Computed values

crystal	system	method	height of P above the clean surface's top atoms [Å]	distance from P to the nearest Si [Å]	distance from P to the nearest Ti [Å]	Bader charge of P [e]
atomic P on the Si/Ti-terminated C54-TiSi2(131) surface	axes a < b < c, 1.4 P atoms/nm², most stable site	rev-vdW-DF2	1.13	2.33	2.73	-1.00